DFT results

We ran PBEsol at r2SCAN's lattice on Al on Hf's site next to S on O's site in monoclinic HfO2 in P21/c (charge +3, at a 3-fold site of O, C1 symmetry) and found that its average S–O bond length over 2 bonds to the defect S is 1.591 Å.